Simulation summary

We ran PET-OMat-S (machine-learned potential) on Al3InN4 (space group P63mc) and found that its mixing energy relative to AlN and InN in the P63mc structure is 39.67 meV/atom.
We ran DFT-PBE on In3AlN4 (space group P3m1) (remark: doubtful: the cell and its end members may not have kept one structure) and found that its mixing energy relative to AlN and InN in the P63mc structure is 88.44 meV/atom.